DFT results

Compound, Symmetry, Case, Functional, Remark, Substitution energy E_sub [eV]
V3Al2C, P4132, "Pb substituting for Al, 1 in 8", optB88-vdW, doubtful: it includes the strain energy of another functional's geometry, 2.96
1T-hafnium ditelluride, -, "Sn incorporated on the Te sublattice, substituted fraction x = 1/18", DFT-LDA, doubtful: it includes the strain energy of another functional's geometry, 1.91